Simulation summary

PET-OMat-S (machine-learned potential) predicts that AlFeMn (No. 107) has a Hill shear modulus of 102.1 GPa, a polycrystalline Young's modulus (Hill) of 250.2 GPa, an elastic stiffness constant C11 of 323.0 GPa, an elastic stiffness constant C12 of 55.34 GPa, an elastic stiffness constant C13 of 125.3 GPa and an elastic stiffness constant C33 of 156.6 GPa.
r2SCAN gives the (11-20) face of WTa2ZrC4 (No. 160) (7.9 Å film) an average DOS within approximately ±0.2 eV of the Fermi level of 0.398 states/eV per atom.
optB86b-vdW predicts that the Pb_Sn defect in SnAg7 (No. 225) (1 in 4) (remark: doubtful) has an average DOS within approximately ±0.4 eV of the Fermi level of 0.303 states/eV per atom.
WC predicts that F substituting for O (site 4 of 4) in MgO8Cl2 (P21/c) (1 in 32) has a total spin magnetic moment of the cell of 1 Bohr magnetons and a maximum local spin moment of 0.251 Bohr magnetons.
r2SCAN predicts that the (0 0 1) face of Al4Si (No. 87) (14.1 Å film) has an average DOS within approximately ±0.2 eV of the Fermi level of 0.376 states/eV per atom.
r2SCAN gives the V_Al^{×} defect in Al12Ru (No. 204) (26-atom cell, Al-rich) a defect formation enthalpy ΔH_f of 0.99 eV.
r2SCAN+rVV10 gives the (11-20) face of Al2CuAg2 (No. 160) (8.6 Å film) (remark: doubtful: it includes the strain energy of another functional's geometry) a γ_surf of 1.32 J m-2.
PBEsol gives a neutral Na vacancy in NaCrSe2 (P-3m1) (36-atom cell) a theoretical max. energy gap near E_F of 0.727 eV and a theoretical occupied-unoccupied gap of 0.000 eV.
r2SCAN predicts that the Ag_Mn defect (11-fold site) in Mn2Ge (No. 194) (8.33% Ag) has an average DOS within approximately ±0.4 eV of the Fermi level of 0.579 states/eV per atom, a spin polarization ratio near the Fermi energy of -32.84 %, a total spin magnetic moment of the cell of 38 Bohr magnetons and a maximum local spin moment of 3.698 Bohr magnetons.
OFR2 predicts that the Pd_Pt defect (next to 3 Ge, 5 Pt and 2 Si) in ordered Pt3Ge1.5Si0.5 (No. 12) (1 in 18) has an average DOS within approximately ±0.4 eV of the Fermi level of 0.354 states/eV per atom.
PBEsol gives Zn8Hg2S2Te7Se (No. 5) an enthalpy of formation of -0.40 eV per atom.
r2SCAN gives Hf3TiV2Si4Ge2 (Pmm2) an average DOS within approximately ±0.4 eV of the Fermi level of 0.633 states/eV per atom and an ω_max(Γ) of the simulation cell of 370.1 1/cm.